Calculated properties

NaLiS2(010) (C2/m), 6.9 Å thick film | DFT (LDA) (remark: doubtful: it includes the strain energy of another functional's geometry) | γ_surf: 0.63 J/m²
CoNi(11-20) (R-3m), 4.9 Å thick film | r²SCAN+rVV10 | net spin moment: 1.34 μB/atom
Sn2SiGe7C10 (C2) | DFT-r2SCAN | ΔE_f: 0.37 eV/atom
In5GaTe2Se4 (Cm), 2D sheet, thickness 1 layer | PBE+D3(BJ) (remark: doubtful) | EA: 4.47 eV
Ga5As4Sb(010) (Cm), 6.1 Å thick film | DFT-PBEsol | ionisation energy: 4.91 eV
Cd5S3Se2 (R3m) | DFT-PBEsol | ΔE_f: -0.59 eV/atom
NbN(110) (I41md), 7.2 Å thick film | HSE06@PBE | calculated band gap: 0.45 eV [expt.: bulk NbN (phase not stated): band gap = 0 eV (a metal, no gap)]
SrSnP(110) (P4/nmm), 9.2 Å thick film | DFT-PBEsol | density of states N(E) averaged over approximately E_F ± 0.2 eV: 0.237 states/eV per atom